Crystal & System & Theory & Remark & Result \\
\hline
fluorine interstitial defect in amorphous In-Ga-Zn oxide of metal composition In:Ga:Zn = 2:1:2 & averaged across sites & DFT-r2SCAN & a learned potential made the glass; not checked against measurements; a lower hop is often missed; one hop doesn't show how mobile it is & smallest single-hop migration energy barrier for F at charge -1 0.77 eV \\
single N2 molecule in an interstitial position in amorphous 1:2 Ga-Zn oxide & mean of void-adjacent sites & DD-PBE0 & a learned potential made the glass; not checked against measurements; a lower hop is often missed; one hop doesn't show how mobile it is & lowest single-hop migration barrier of N2 in charge state 0 1.63 eV \\
amorphous indium gallium oxide (In:Ga = 1:5 in atomic ratio) with interstitial chlorine & averaged across sites & HSE06 (relaxed in HSE06) & a learned potential made the glass; not checked against measurements; a lower hop is often missed; one hop doesn't show how mobile it is & smallest single-hop migration energy barrier for Cl at charge -1 1.28 eV \\
oxygen interstitial defect in amorphous In-Ga-Zn oxide of metal composition In:Ga:Zn = 2:1:1 & averaged across sites & DFT-r2SCAN & a learned potential made the glass; not checked against measurements; it may sooner change its charge at most sites; a lower hop is often missed & lowest single-hop barrier (charge -2, the spare oxide ion moves on) 0.92 eV; lowest single-hop barrier (charge 0, the O-O bond passes to another pair of O) 1.06 eV \\
substitutional fluorine impurity (F_O) in amorphous In-Ga-Zn-O of composition In:Ga:Zn = 2:1:3 & averaged across sites & HSE06 (relaxed in HSE06) & a learned potential made the glass; not checked against measurements; a lower hop is often missed; one hop doesn't show how mobile it is & smallest single-hop migration energy barrier for F at charge +1 1.75 eV \\
interstitial H in non-crystalline InGaZnO4 & mean over 9 sites in a 1 In + 1 Zn environment & DFT-HSE06 & a learned potential made the glass; not checked against measurements; in r2SCAN it would probably ionise first at some sites & Ea,min of a single metal-to-metal H hop, q = -1 0.89 eV \\
interstitial H in amorphous In-Ge oxide (In:Ge = 5:1) & mean over sites & DFT-HSE06 & a learned potential made the glass; not checked against measurements & smallest single-jump barrier for the proton to move to another O, charge +1 0.69 eV \\
amorphous indium tin oxide (In:Sn = 1:1 in atomic ratio) with interstitial hydrogen & averaged across sites & HISS & a learned potential made the glass; not checked against measurements & smallest single-jump barrier for the proton to move to another O, charge +1 0.86 eV \\